First-principles data

bare Ta(110), Si atom (in ClSi; bonded to Cl, and to 4 Ta of the surface) of reacted SiCl4 (split into ClSi (on Ta) and 3 × Cl (on Ta)), coverage 0.81 per nm²; r2SCAN on r2SCAN+rVV10 geometries (remark: other products may be lower); Bader charge of Si (ground state): 0.10 e; Bader charge of Si (with the core hole, counting its charge): -0.41 e; adsorbate's gain of Bader electrons with the core hole (which overstates the charge transfer): 1.28
4H-SiC [P63mc], S-N pair (S_C–N_C), 4H, Q = +1, C–Si bonds of 1.88–1.90 Å (4 bonds) at one C site and 1.89 Å (4 bonds) at the other; DFT-r2SCAN; Bader charge of Si (one atom 1.6 Å from the defect's centre): 1.87 e; Bader charge of Si (mean over 2 atoms 2.4 Å from the defect's centre): 2.79 e; Bader charge of Si (mean over 2 atoms 2.6 Å from the defect's centre): 2.73 e; Bader charge of C (mean over 2 atoms 2.6 Å from the defect's centre): -2.75 e; Bader charge of C (one atom 2.8 Å from the defect's centre): -2.75 e; Bader charge of Si (one atom 3.2 Å from the defect's centre): 2.53 e
zircon-type HfSiO4, substitutional Bi on the Hf site, charge -1, atom: Si with 4 O at 1.61 to 1.63 Å, 3.0 Å from the defect; DFT-r2SCAN; Bader charge of Si (ground state): 3.19 e; change in the Bader charge of Si (from the perfect crystal): 0.00 e
bare cubic TaN(100), distorted, Si atom (bonded to O and 3 C) of intact adsorbed SiMe3(OMe), coverage 0.65 per nm²; r2SCAN on r2SCAN+rVV10 geometries (remark: the thin slab distorts; the surface is metastable, as it has a lower form; at best metastable, as a reacted form is lower; the hole is probably overscreened in this small cell); Bader charge of Si (with the core hole, counting its charge): 2.11 e; adsorbate's gain of Bader electrons with the core hole (which overstates the charge transfer): 0.53